optB88-vdW//r²SCAN+rVV10 gives the reaction Ru(tmm)(CO)3 → Ru(tmm)(CO)2* + CO (Ru(tmm)(CO)3 = tricarbonyl(trimethylenemethane)ruthenium) at a full inhibitor layer of pivalic acid (bound by tBuCOOH + OH* → C5H9O2* + H2O; 0.7 per nm²) on methylated amorphous SiO₂ as a model for SiOCH, with 2.8 Si–CH₃ nm⁻² and 1.4 OH nm⁻² (1.45 nm² cell) (remark: not checked against measurements; one patch of a glass that a learned potential made; the slab may have a lower form) a ΔE, separated reactants → separated products of 1.08 eV.
optB88-vdW//r²SCAN+rVV10 predicts that the reaction Ru(tmm)(CO)3 → Ru(tmm)(CO)2* + CO (Ru(tmm)(CO)3 = tricarbonyl(trimethylenemethane)ruthenium) at a full inhibitor layer of benzenethiol (bound by PhSH + NH2* → C6H5S* + NH3; 3.4 per nm²) on a-Si₃N₄ slab terminated by NH₂ (4.3 nm⁻²) and NH (4.3 nm⁻²) (1.16 nm² cell) (remark: not checked against measurements; its edge-sharing tetrahedra may be unusually reactive; one patch of a glass that a learned potential made; the slab has a lower form) has an energy of the adsorbed products relative to the separated reactants of 2.23 eV and a ΔE, separated reactants → separated products of 2.43 eV.
RPBE//rev-vdW-DF2 predicts that the reaction O2* → 2 O* on Ru(10-15) precovered with 8.9 O per nm² (1.35 nm² cell) (remark: not checked against measurements; the layer rearranges into a higher form than its reference, and a lower one may exist; the search may have missed a lower arrangement of the layer) has a ΔE of reaction with adsorbates at infinite separation of -1.80 eV.
RPBE//rev-vdW-DF2 gives the dissociation of adsorbed Hacac into adsorbed acac and H on Mo(110) (Hacac: acetylacetone (enol), acac: acetylacetonate) (remark: not checked against measurements) a ΔE of reaction with adsorbates at infinite separation of -1.26 eV.